First-principles data

HfSnS<sub>2</sub>Se<sub>2</sub> in P3m1 by optB88-vdW => mean electron mass 0.41 m_e
anhydrous magnesium chloride (MgCl<sub>2</sub>), two-dimensional (2D) nanosheet by r2SCAN meta-GGA => mean electron mass 0.40 m_e